Calculated properties

According to r2SCAN+rVV10, the etch step (*Si)3SiF + H2O(g) + H2O(g) → (*Si)3Si(OH) + HF(g) + H2O(g) (H2O replacing F, with a second H2O as the proton's relay) on Si(111) terminated with one F per outermost Si atom (in-plane supercell area: 1.15 nm2) has a minimum possible magnitude of the TS imaginary frequency of 178 cm⁻¹.